Calculated properties

formula	system	method	remark	shortest edge of the pseudocubic cell [Å]	middle edge of the pseudocubic cell [Å]	longest edge of the pseudocubic cell [Å]
orthorhombic antipolar Hf0.5Zr0.5O2 (space group No. 61, Pbca) containing tin on 18.8% of its cation sites	σ = 0, single SQS configuration, Hf13Zr13Sn6O64	GGA-PBEsol	not checked against measurements	5.009	5.062	5.228
Sn-doped m-ZrO2 (space group P21/c), 6.25 cat.% Sn, with uncompensated O vacancies at 1.56% of O sites	σ = 0, single SQS configuration, Zr30Sn2O63	HSE06 hybrid DFT	not checked against measurements	5.140	5.197	5.333
P21/c Hf0.5Zr0.5O2 with 6.25% of the cations replaced by Sn	on a (001) polar-phase template at -2% epitaxial strain, in its own energetically favored orientation, one Hf15Zr15Sn2O64 quasirandom configuration	r²SCAN+rVV10	not checked against measurements	4.936	5.150	5.348
antipolar Pbca phase of ZrO2 with Sc substituted on 18.8% of the cation sites and 4.69% of the O sites vacant for charge compensation	σ = 0, single SQS configuration, Zr26Sc6O61	r²SCAN+rVV10	not checked against measurements	5.062	5.096	5.175
tetragonal polymorph of HfO2 (P42/nmc) with zirconium replacing 25% of the host cations	σ = 0, single SQS configuration, Hf24Zr8O64	DFT-LDA	-	5.010	5.010	5.104
tetragonal P42/nmc ZrO2 with In and Ta substituting 6.25% and 6.25% of the cations, respectively	σ = 0, single SQS configuration, Zr28In2Ta2O64	GGA-PBEsol	not checked against measurements	5.070	5.071	5.203
La-doped m-ZrO2 (space group P21/c), 6.25 cat.% La, with 1.56% compensating and 1.56% uncompensated vacancies on the O sites	σ = 0, single SQS configuration, Zr30La2O62	HSE06 hybrid DFT	not checked against measurements	5.164	5.231	5.337
orthorhombic antipolar Hf0.25Zr0.75O2 (space group No. 61, Pbca) containing germanium on 6.25% of its cation sites	σ = 0, single SQS configuration, Zr23Hf7Ge2O64	r²SCAN+rVV10	not checked against measurements	5.016	5.060	5.219